DFT results

Calculations on Mg2CdZn4O7 (R3m) (-4.5% uniaxial strain along [0001]) with PBEsol yield a volume of 12.2 Å³/atom. With PET-OMat-S (machine-learned potential), we obtain for EuCa$_{6}$ (R-3, No. 148) a volume of 42.0 Å³/atom. With r2SCAN, we obtain for Hf$_{4}$TiV (Amm2, No. 38) a volume of 20.4 Å³/atom. With PBEsol, we obtain for V$_{5}$AlC$_{2}$ (Immm, No. 71) a volume of 11.2 Å³/atom.